Computed values

HISS+SOC gives a BaMgPF(100) slab [P4/nmm] (t_film = 8.6 Å) an electron affinity of 2.0 eV.
N12 predicts that a Lu2O3(0001) slab [R-3c] (t_film = 9.8 Å) has an electron affinity of 1.4 eV. In experiments on Lu2O3 (Ia-3), the electron affinity is 2 eV.
PBEsol predicts that a KPdH(100) slab [Cmcm] (t_film = 10.9 Å) has an electron affinity of 2.4 eV.
TM gives a SnHgS2(11-20) slab [P-3m1] (t_film = 7.3 Å) an electron affinity of 3.9 eV.
HSE06 gives a NaTmS2O8(010) slab [P2_1/m] (t_film = 3.4 Å) an electron affinity of 4.6 eV.
r2SCAN+D3(BJ) predicts that a K3Cl2I(11-20) slab [P-3m1] (t_film = 6.9 Å) has an electron affinity of 1.2 eV.
LDA predicts that a free-standing 2D crystal of ZrPt2S6 [C2/m] (1-layer slab) has an electron affinity of 5.1 eV.
HISS predicts that an YAgS2(11-20) slab [P3m1] (t_film = 10.0 Å) has an electron affinity of 2.3 eV.
r2SCAN+D3(BJ)-ATM predicts that a Rb2AgBiCl6(100) slab [I4/m] (t_film = 7.3 Å) has an electron affinity of 3.5 eV.
HSE06 gives a CoAsTe(001) slab [P2_13] (t_film = 11.8 Å) an electron affinity of 4.4 eV.
HSE06 gives the (100) surface of ZnSiO3 [Pnma] (9.8 Å film) an electron affinity of 3.0 eV.
HISS gives an In3Ga2As2Sb3(100) slab [I-4m2] (t_film = 8.7 Å) an electron affinity of 4.0 eV.
r2SCAN gives a (10-10) film of NaSrBi (about 7 Å thick (on the ordered crystal's own axes)) an electron affinity of 2.7 eV.
HSE06 predicts that a ScGaN2(010) slab [C2/m] (t_film = 6.2 Å) (remark: doubtful: the cells may differ in a second way, such as a distortion that only some of them made, so their differences needn't come from the stated change) has an electron affinity of 2.8 eV.
HISS gives a free-standing 2D crystal of Hf3SnS8 [P2/m] (1-layer slab) an electron affinity of 5.4 eV.
r2SCAN gives a Na2Li2HfO4(001) slab [C2/m] (t_film = 12.2 Å) (remark: doubtful: two programs disagree under PBEsol) an electron affinity of 0.8 eV.
LDA predicts that a Mg2ZnS2Se(110) slab [Cmc2_1] (t_film = 12.0 Å) has an electron affinity of 3.7 eV.
HSE06 gives the (100) surface of LuAgTe2 [P-421m] (10.3 Å film) an electron affinity of 4.4 eV.
PBEsol gives a Si3C2Ge(100) slab [Pmn2_1] (t_film = 6.2 Å) an electron affinity of 4.7 eV.
PBEsol predicts that a Cs3H2F(110) slab [I4/mmm] (t_film = 6.1 Å) has an electron affinity of 0.6 eV.
LDA gives a Bi2O2S(001) slab [Pnnm] (t_film = 9.5 Å) an electron affinity of 4.5 eV.
HISS+SOC gives a K5AuP2(11-20) slab [R-3m] (t_film = 13.9 Å) an electron affinity of 1.9 eV.
HSE06 gives a K2HgGeSe4(100) slab [I-42m] (t_film = 11.9 Å) an electron affinity of 3.4 eV.
r2SCAN predicts that a Rb2LiAlF6(11-20) slab [P-3m1] (t_film = 8.8 Å) has an electron affinity of 1.2 eV.
LDA predicts that a KHg2AlS4(001) slab [I222] (t_film = 12.7 Å) has an electron affinity of 4.4 eV.
r2SCAN gives a Sr2GeNAs(010) slab [P2_1/m] (t_film = 7.9 Å) an electron affinity of 2.6 eV.
HSE06 predicts that the (100) surface of CdZn4O5 [I-4] (14.7 Å film) has an electron affinity of 4.7 eV.
WC predicts that a KAuTe2(100) slab [P4/mbm] (t_film = 4.0 Å) has an electron affinity of 4.0 eV.
HSE06 gives a Ra2TeF2(100) slab [I4/mmm] (t_film = 8.9 Å) an electron affinity of 1.6 eV.
WC predicts that a film with its surfaces parallel to the (001) planes of Pb3S2Br2 (slab thickness of about 8 Å, indexed in the ordered cell, Br atoms nearest the surface replaced with I) has an electron affinity of 3.5 eV.
HSE12 predicts that a sheet of HfS2Br2 [C2/m] (2 layers) has an electron affinity of 3.9 eV.
r2SCAN predicts that a neutral gallium-on-tellurium antisite (Ga_Te) (site 6 of 6) in a sheet of InGa2Te3 (simulation box of 36 atoms) (remark: doubtful) has an electron affinity of 4.5 eV.